DFT results

## Pb₄SnTe₅ (lead tin telluride) (I4/mmm, No. 139)
r²SCAN+rVV10 results
mass per unit volume: 7.80 g cm⁻³
ΔE vs. competing phases: 3 meV/atom
crystal binding energy relative to isolated atoms: 3.28 eV atom⁻¹

## MnCoAs (manganese cobalt arsenide) (P-62m, No. 189)
r²SCAN results
largest local moment: 3.67 μB
magnetization: 1.27 T
absolute spin polarisation at the Fermi level: 5 %
energy of the lowest non-ferromagnetic order relative to the ferromagnetic state: 9 meV per magnetic atom